First-principles data

* CoNi5 [P4/mmm], (101) surface, 11.9 Å film: HSE06 computed band gap 0.00 eV
* La₂CoSi [R3m], neutral silicon-site vacancy (VSi), 28 atoms per supercell: r2SCAN+SOC density of electronic states g(E) within roughly 0.4 eV on either side of the Fermi level 1.071 states/eV per atom
* BaFe₂Se₄(101) surface [I4/m], film 8.6 angstroms in thickness: TASK (remark: not the ground state; doubtful) electron affinity 4.75 eV
* Ta₂Si [I4/mcm], beryllium-for-silicon substitution (BeSi), on 1 of 8 sublattice sites: PET-OMAD-S (machine-learned potential) substitution energy 0.80 eV
* ZrTi₃V₈ [P3m1], tantalum-for-titanium substitution (Ta(Ti)) (next to 1 Ti, 12 V and 3 Zr), on 1 of 9 sublattice sites: r2SCAN+SOC (remark: doubtful: it includes the strain energy of another functional's geometry) substitution energy -0.67 eV
* Sc₂S₃(010) surface [Fddd], film 10.3 angstroms in thickness: vdW-DF3-opt1 ionization potential 5.79 eV
* Cu₂Al₃ [P3̄m1], rhodium-for-copper substitution (RhCu), on 1 of 18 sublattice sites: vdW-DF2 density of electronic states g(E) within roughly 0.4 eV on either side of the Fermi level 0.267 states/eV per atom
* Rb₂Mn₃O₄ [P1̄], zinc-for-manganese substitution (ZnMn) (site 2 of 2), on 1 of 12 sublattice sites: HSE06 (remark: not the ground state) lattice parameter a 6.001 Å, lattice parameter b 6.651 Å, length of lattice vector c 8.495 Å, mean dopant–neighbour distance over the 4 closest atoms 2.002 Å, ΔV_atom/V_atom -0.918 %